Computed values

- Cd3HgZn2Te6 (Cm): rev-vdW-DF2 mh* (harmonic average over directions) 0.089 mₑ
- ZnGa₂STe₃ (P1, no. 1): mBJ (remark: doubtful) mh* (harmonic average over directions) 0.383 mₑ
- RbCsI₂S₆ (Pm, no. 6): LAK (remark: doubtful) mh* (harmonic average over directions) 1.428 mₑ
- Sr2Ga2Al2Te5S3 (P1): r2SCAN (remark: doubtful) mh* (harmonic average over directions) 0.843 mₑ
- Pb2CaMoO6 (C2/m): PBEsol mh* (harmonic average over directions) 0.713 mₑ, G_Hill 37.23 GPa, aggregate Young's modulus Y (VRH) 100.1 GPa, VRH Poisson's ratio 0.344, aggregate compressional wave velocity VP 4.511 km s⁻¹
- Al₂BAs₂Sb (Imm2, no. 44): r2SCAN mh* (harmonic average over directions) 0.230 mₑ
- SrPtO₃ (Imma, no. 74): r2SCAN mh* (harmonic average over directions) 1.663 mₑ
- Pb₃Zn₂Se₅ (R3m, no. 160): rVV10 mh* (harmonic average over directions) 0.543 mₑ
- MgInAlO₄ (R3m, no. 160): r2SCAN mh* (harmonic average over directions) 2.554 mₑ
- Sb₂O₂S (C2/c, no. 15): TASK mh* (harmonic average over directions) 1.100 mₑ
- ordered Al₂Se₀.₅S₂.₅ (P1, no. 1): AM05 mh* (harmonic average over directions) 1.526 mₑ, formation energy referenced to the Cc phases of Al₂Se₃ and Al₂S₃ 1.412 meV/atom
- Cs₅H₄F (C2/m, no. 12): r2SCAN (remark: doubtful) mh* (harmonic average over directions) 1.405 mₑ